Li4OBrCl (Cmcm) / r²SCAN / energy of mixing from Li4OBr2 and Li4OCl2 in the I4/mmm structure 5.795 meV/atom
Li8O2BrCl3 (Amm2) / CAM-B3LYP (remark: doubtful: it includes the strain energy of another functional's geometry) / energy of mixing from Li4OBr2 and Li4OCl2 in the I4/mmm structure 4.269 meV/atom